DFT results

With r2SCAN meta-GGA, we obtain for Mg4Ir2B3(110) surface (space group C2/m) an electron work function of 3.14 eV.
With r2SCAN meta-GGA, we obtain for LiRh3Zn4(116) surface (space group I4/mmm) an electron work function of 4.16 eV.
With r2SCAN meta-GGA, we obtain for Zr3IrN(130) surface (space group Cmcm) an electron work function of 3.82 eV.
Calculations on the (102) surface of Sm5TlGa2 (space group I4/mcm) with r2SCAN meta-GGA yield an electron work function of 3.22 eV.